First-principles data

Q: What does r²SCAN+rVV10 give for K₂SiAs₂ [Ibam]?
A: The equilibrium crystal shape (ECS) elongation is 1.58, the flatness of the Wulff polyhedron is 1.16, the area fraction of the dominant facet family in the Wulff shape is 31 %, the average surface energy of the equilibrium crystal shape is 0.374 J/m2, the energy of formation of a 5 nm nanocrystal is -0.492 eV per atom and the sphericity of the Wulff shape is 0.89.

Q: What does r2SCAN give for WC-type ZrSe?
A: The equilibrium crystal shape (ECS) elongation is 1, the flatness of the Wulff polyhedron is 1, the average surface energy of the equilibrium crystal shape is 1.461 J/m2, the energy of formation of a 5 nm nanocrystal is -1.324 eV per atom and the sphericity of the Wulff shape is 0.96.